Computed values

r²SCAN predicts that a (201̄)-oriented surface of monoclinic Y₂Ge₂O₇ (C2/m, no. 12) has a surface energy of 1.08 J m-2.

RPBE gives a (101̄2)-oriented surface of hexagonal ZrAgZn (P6₃/mmc, no. 194) a RPBE E_ads(O₂, molecular) of -3.08 eV.

r²SCAN predicts that tetragonal Mn₂TeO₆ (P4₂/mnm, no. 136) has a formation enthalpy of -1.65 eV atom⁻¹.

HSE predicts that monoclinic BaCrTeO₆ (C2, no. 5) has a calculated minimum direct band gap of 2.89 eV.

r²SCAN gives hexagonal Ta₂CAs (P6₃/mmc, no. 194) a formation enthalpy of -0.67 eV atom⁻¹.

HSE gives CsLu3Cu2Te6 (P-3m1) a calculated bandgap of 0.43 eV.

r²SCAN gives rhombohedral RhPd₇ (R3̄m, no. 166) an average vacancy-set energy of 1.23 eV.

HSE gives MgHgS2 (I-42d) a calculated bandgap of 2.31 eV.

HSE predicts that scheelite-type SrWO₄ (element: Cu) has a mean binding energy of copper atoms in the host's interstices of -2.06 eV, a volumetric swelling on copper uptake of 28.6 % and a calculated electronic band gap with the voids filled by Cu atoms of 1.09 eV.

G0W0 with spin-orbit coupling gives monoclinic Ag₂CdSiSe₃S (Cm, no. 8) a calculated bandgap of 1.66 eV.

RPBE predicts that the (01-12) surface of PtB (R-3m) has an Ead of H using RPBE of -0.451 eV, an adsorption energy of CO calculated with the RPBE functional of -0.99 eV and an energy of adsorption of H minus that of CO using the Hammer–Hansen–Nørskov revised PBE (RPBE) functional of 0.54 eV.

r²SCAN predicts that orthorhombic ThCu₆ (Pnma, no. 62) has a crystallographic density Dx of 9.99 g/cm3, an energy relative to competing phases of -28 meV atom⁻¹, a cohesive energy Ec of 4.32 eV atom⁻¹ and a density of states at the Fermi level of 0.44 per eV per atom.

HSE gives orthorhombic YInS₃ (Pnma, no. 62) a calculated bandgap of 1.95 eV.

r²SCAN gives monoclinic Sm₃SbO₃ (C2/m, no. 12) a formation enthalpy of -3.05 eV atom⁻¹.

r2SCAN+rVV10 gives orthorhombic Sr₄Sn₂Se₉ (Pbam, no. 55) a crystallographic density Dx of 5.18 g/cm3, an energy relative to competing phases of 4 meV atom⁻¹ and a cohesive energy Ec of 4.07 eV atom⁻¹. As measured, it has a density of 5.2 g/cm³ (orthorhombic, 200 K, calculated from X-ray cell).

r2SCAN+U+rVV10 predicts that K2CuF4 (Cmce) has a formation enthalpy of -2.59 eV atom⁻¹.

the study of adsorption in HSE06+D4 (starting from r2SCAN+rVV10's structures) gives a (0001)-oriented surface of rhombohedral BiCuP₂S₆ (R3̄, no. 148) a H adsorption energy (HSE06+D4) of 1.28 eV.

r2SCAN+rVV10 gives triclinic CsSb₂S₄ (P1̄, no. 2) a crystallographic density Dx of 4.25 g/cm3, an energy relative to competing phases of -13 meV atom⁻¹ and a cohesive energy Ec of 3.32 eV atom⁻¹.

HSE predicts that monoclinic Hf₅N₄ (C2/m, no. 12) has a calculated bandgap of 0.00 eV.

vdW-DF3-opt2 gives Y2Br3 (C2/m) a cell volume per atom of 29.0 Å3/atom.

HSE predicts that orthorhombic HgSiN₂ (Pna2₁, no. 33) has a formation enthalpy of -0.24 eV atom⁻¹.

the study of doping limits (r2SCAN, against HSE06's band edges) predicts that stannite Ag₂CdGeSe₄ (I4̄2m, no. 121) has a CBM energy minus n-type Fermi-level pinning energy of -0.04 eV and an EF − EV at the p-type doping limit of 0.19 eV.

r²SCAN gives monoclinic GdMoO₅ (P2₁/c, no. 14) (remark: the magnetic order is undecided) a net spin moment of 0.00 μB/atom.

r²SCAN predicts that a (321)-oriented surface of cubic Dy₄Cu₃Ga (Im3̄m, no. 229) has a surface energy of 1.25 J m-2.